First-principles data

At the DD-RSH-CAM level, Ti at the Si position (Ti_Si) in beta-silicon nitride (remark: this charge state isn't settled) shows a r_min(Ti–N), charge state q = +1 of 1.86 Å, an off-center displacement of Ti (charge state +1) of 0.07 Å, a r_min(Ti–N), charge state q = 0 of 1.87 Å, an off-center displacement of Ti (charge state 0) of 0.07 Å, a r_min(Ti–N), charge state q = -1 of 1.93 Å and an off-center displacement of Ti (charge state -1) of 0.15 Å.

According to r²SCAN, Ti at the Al position (Ti_Al) in monoclinic Al7BN8 (Cm) (an ordered alloy, on the 4b site with 4 N neighbours at a mean 1.90 Å) has a r_min(Ti–N), charge state q = +1 of 1.89 Å, an off-center displacement of Ti (charge state +1) of 0.07 Å, a r_min(Ti–N), charge state q = 0 of 1.97 Å, an off-center displacement of Ti (charge state 0) of 0.11 Å, a r_min(Ti–N), charge state q = -2 of 2.01 Å and an off-center displacement of Ti (charge state -2) of 0.29 Å.

According to DD-RSH-CAM, Ti on Si's site in Si2CN4 (Aea2) (remark: this charge state isn't settled) has a r_min(Ti–N), charge state q = +1 of 1.86 Å, an off-center displacement of Ti (charge state +1) of 0.10 Å, a r_min(Ti–N), charge state q = 0 of 1.86 Å, an off-center displacement of Ti (charge state 0) of 0.10 Å, a r_min(Ti–N), charge state q = -1 of 1.95 Å and an off-center displacement of Ti (charge state -1) of 0.23 Å.

At the DD-RSH-CAM level, Ti at an interstitial site (Ti_i) in monoclinic Al7GaN8 (Cm) (an ordered alloy) shows a r_min(Ti–N), charge state q = +4 of 1.78 Å, a r_min(Ti–N), charge state q = +3 of 1.83 Å, a r_min(Ti–N), charge state q = +2 of 2.02 Å, a r_min(Ti–N), charge state q = +1 of 2.13 Å, a r_min(Ti–N), charge state q = 0 of 2.24 Å and a r_min(Ti–Ga), charge state q = -2 of 2.05 Å.

According to r²SCAN, interstitial Ti in InAl7N8 (Cm) (an ordered alloy) has a r_min(Ti–N), charge state q = +4 of 1.86 Å, a r_min(Ti–N), charge state q = +3 of 1.89 Å, a r_min(Ti–N), charge state q = +2 of 2.06 Å and a r_min(Ti–N), charge state q = +1 of 2.19 Å.

At the DD-RSH-CAM level, Ti at an interstitial site (Ti_i) in wurtzite indium nitride shows a r_min(Ti–N), charge state q = +4 of 1.88 Å.

At the r²SCAN level, Ti at an interstitial site (Ti_i) in monoclinic Al3YN4 (Cm) (an ordered alloy) (remark: this charge state isn't settled) shows a r_min(Ti–N), charge state q = +4 of 1.89 Å, a r_min(Ti–N), charge state q = +3 of 1.91 Å, a r_min(Ti–N), charge state q = +1 of 2.13 Å, a r_min(Ti–N), charge state q = 0 of 2.14 Å and a r_min(Ti–N), charge state q = -1 of 2.12 Å.

At the DD-RSH-CAM level, Ti at an interstitial site (Ti_i) in h-boron nitride shows a r_min(Ti–N), charge state q = +2 of 2.29 Å, a r_min(Ti–N), charge state q = +1 of 2.30 Å, a r_min(Ti–B), charge state q = 0 of 2.25 Å and a r_min(Ti–B), charge state q = -1 of 2.25 Å.